First-principles data

Compound, Symmetry, Case, Theory, Result
tetragonal Pt4PdAu, P4/mmm, -, GGA-PBEsol, mean density of states in a window of roughly ±0.4 eV centred on EF 1.312 states/eV per atom
triclinic CdHg5SeTe5, P1, "neutral tellurium vacancy (site 5 of 5), 24-atom cell", PBEsol+D3(BJ), calculated energy of the lowest unoccupied state relative to the highest occupied state 0.050 eV